Calculated properties

Compound & Symmetry & Case & Theory & V/N [A^3/atom] \\
\hline
Al9Mo4NiRu2 & P4mm, No. 99 & - & PBEsol & 14.4 \\
AgLuMo2O8 & P-3m1, No. 164 & under an applied pressure of 15 GPa & r²SCAN+SOC & 13.8 \\
AuO2Sr & C2/m, No. 12 & -1% strain applied along the [010] axis & PET-OMAD-S (machine-learned potential) & 15.4 \\
CrMoN2 & P4/mmm & at 9 GPa & PBEsol & 9.0 \\